{"compound": "6H-rubidium zinc fluoride", "method": "r2SCAN meta-GGA", "u_rms,∥c(Rb, 298 K) [Å]": 0.118, "rms displacement of Rb perpendicular to c at 298 K [Å]": 0.109, "u_rms,∥c(Zn, 298 K) [Å]": 0.081, "rms displacement of Zn perpendicular to c at 298 K [Å]": 0.086, "u_rms,∥c(F, 298 K) [Å]": 0.115, "rms displacement of F perpendicular to c at 298 K [Å]": 0.115}
{"compound": "Ca2GaGeN", "space_group": "P21/m", "method": "r2SCAN meta-GGA", "u_rms(Ca) along a at 298 K [Å]": 0.093, "rms displacement u_rms of Ca along [010] at T = 298 K [Å]": 0.098, "u_rms,∥c(Ca, 298 K) [Å]": 0.092, "u_rms(Ga) along a at 298 K [Å]": 0.081, "rms displacement u_rms of Ga along [010] at T = 298 K [Å]": 0.083, "u_rms,∥c(Ga, 298 K) [Å]": 0.108}